First-principles data

F_i defect in amorphous In-Ga oxide, cation ratio In:Ga = 1:5, site of a twofold-coordinated fluoride anion at charge -1, F–Ga distances of 1.98 and 2.01 Å, Fermi energy at the conduction band edge, with respect to ½F2; DD-PBE0 (remark: a learned potential made the glass; not checked against measurements; one site in one model); ΔEf (charge -1): -3.81 eV
F_O in amorphous In-Ga-Zn-O (In:Ga:Zn = 1:2:1), average over sites, Fermi energy at the conduction band bottom, with respect to ½F2 and ½O2; HSE06 (relaxed in HSE06) (remark: a learned potential made the glass; not checked against measurements); ΔEf (charge +1): -0.73 eV
F on O's site in amorphous In-Ga-Zn oxide (In:Ga:Zn = 2:1:2), at an O site originally bonded to Zn at 2.03 Å, Zn at 2.08 Å, In at 2.11 Å, In at 2.25 Å, Fermi level at the conduction band minimum, against ½F2 and ½O2; DD-PBE0 (remark: a learned potential made the glass; not checked against measurements; one site in one model; includes a lasting rearrangement of the glass); ΔEf (charge +1): -1.04 eV
star-C4 adsorbed on Rh(111), star-C4: three bare carbon atoms around a fourth; optB88-vdW//rev-vdW-DF2 (remark: the same calculation in rev-vdW-DF2 missed its lab check); ΔEf [CH4(g)/H2(g) reference]: 7.41 eV
N vacancy near the interface of a SiO2 layer on top of Si3N4, 5.8 Å into the amorphous Si3N4 from interface 1, site bonded to 3 Si, EF at the VBM of amorphous Si3N4, vs. N2 molecules; HSE (remark: one site in one model; includes a wider rearrangement of the stack; not checked against measurements); ΔEf, charge state +1: 0.72 eV; ΔEf, charge state 0: 2.80 eV; ΔEf, charge state -3: 13.37 eV
N on O's site in amorphous In-Ga-Zn oxide (In:Ga:Zn = 3:2:1), at an O site originally bonded to Ga at 2.00 Å, In at 2.15 Å, In at 2.17 Å, In at 2.23 Å, Fermi level at the conduction band minimum, against ½N2 and ½O2; DD-PBE0 (remark: a learned potential made the glass; not checked against measurements, and a related check on crystals missed; a single hole may be bound too weakly; one site in one model); ΔEf (charge 0): 5.10 eV
W(C2H5)F3 on W(110); RPBE//rev-vdW-DF2 (remark: the same calculation in rev-vdW-DF2 missed its lab check); ΔEf [W(s), CH4(g), HF(g), H2(g) reference]: -0.68 eV
NH2* on Al-terminated Al3Ti(110); RPBE//rev-vdW-DF2 (remark: the same calculation in rev-vdW-DF2 missed its lab check); ΔEf [NH3(g)/H2(g) reference]: -0.69 eV
SiHI2 on Si-terminated tetragonal MoSi2(112) with 19.4 preadsorbed Mo atoms per nm², supercell area of 1.24 nm²; rev-vdW-DF2 (remark: this method missed its lab check on clean surfaces; an adsorbed state may be short-lived); formation energy relative to HI(g), SiH4(g) and H2(g): -4.74 eV
an interstitial N2 molecule in amorphous In-Ga-Zn oxide (In:Ga:Zn = 3:1:1), at a site beside a void where it rests at charge 0 as an N2 molecule, with N bonded to no metal, and N bonded to no metal, Fermi level at the conduction band minimum, against N2 gas; DD-PBE0 (remark: a learned potential made the glass; not checked against measurements; without dispersion; one site in one model); ΔEf (charge 0): 0.38 eV
CH3CHCHC* on Al-terminated RuAl(100); rev-vdW-DF2 (remark: this method missed its lab check); ΔEf [CH4(g)/H2(g) reference]: 4.22 eV
CHCHCCCHCH/IrSi(011), Si-terminated, axes b < a < c; RPBE//rev-vdW-DF2 (remark: the same calculation in rev-vdW-DF2 missed its lab check); ΔEf [CH4(g)/H2(g) reference]: 8.63 eV